BaSb$_{2}$B$_{2}$O$_{7}$ (No. 155), Hg atom occupying a B lattice site, 1 out of 6 by HSE06 => calculated widest gap in the density of states around E$_{F}$ 2.057 eV, calculated energy gap between occupied and unoccupied states 1.246 eV, net spin magnetization integrated over the cell 1 μB, maximum local spin moment 0.169 μB